DFT results

| compound | space group | case | functional | remark | result |
|---|---|---|---|---|---|
| high-temperature clinoenstatite (magnesium metasilicate) | C2/c | uniaxially strained by +0.5% along [100] | PET-OMAD-S (machine-learned potential) | - | elastic strain energy 0.108 meV/atom; axial stress under uniaxial loading (tensile positive) 0.638 GPa |
| MnBaSb$_{2}$ | I4/mmm | +1.2% biaxial strain parallel to (100) | CHGNet 0.3.0 (machine-learned potential) | - | elastic strain energy 1.020 meV/atom; ⟨σ$_{∥}$⟩ (tension positive) 0.419 GPa |
| GeSi$_{2}$N$_{4}$ | P2$_{1}$/m | +1.6% biaxial strain parallel to (001) | DFT-PBE | doubtful | elastic strain energy 6.944 meV/atom |
| ordered InP$_{0.25}$As$_{0.75}$ | P$\bar{4}$3m | uniaxially strained by -0.8% along [111] | MS2 | - | elastic strain energy 0.552 meV/atom; axial stress under uniaxial loading (tensile positive) -0.769 GPa |